monoclinic tin titanium telluride (Sn2TiTe6) in C2/m, No. 12 / optPBE-vdW / average DOS within approximately ±0.2 eV of the Fermi level 0.626 states/eV per atom